First-principles data

Compound & Symmetry & System & Theory & Remark & Result \\
\hline
amorphous SiOₓ (x = 1.75) containing one interstitial Cu atom & - & net charge +2, mean of per-cell minimum-energy sites & r2SCAN meta-GGA & this method missed its lab check; the glass is a bond-switching model; charge or spin leaves the guest in some cells & distance from Cu to its nearest neighbor 1.99 Å \\
interstitial Cu in p-OSG (SiCOH), CH3/Si = 2/3 & - & net charge +2, mean of per-cell minimum-energy sites & r2SCAN meta-GGA & this method missed its lab check; the glass is a bond-switching model & distance from Cu to its nearest neighbor 1.93 Å \\
cubic Al & Fm-3m, cubic & Cu_Al at the 60° 1/2⟨110⟩ dislocation, b = 1/2⟨110⟩, ξ ∥ ⟨110⟩, (111) glide plane, defect repeated periodically every 8.5 Å along the line & DFT (PBEsol) & - & nearest-neighbor distance of Cu at the dislocation core 2.62 Å; net charge of Cu at the dislocation core from Löwdin population analysis 0.82 e; separation between the most favourable binding site and the centre of the dislocation core 2.9 Å; percentage excess in Voronoi volume at its preferred site in the pristine core -2.3 % \\
added Cu atom in a-Y2Si2O7 & - & net charge 0, mean of per-cell minimum-energy sites & r2SCAN meta-GGA & this method missed its lab check; a learned potential made the glass & distance from Cu to its nearest neighbor 1.98 Å \\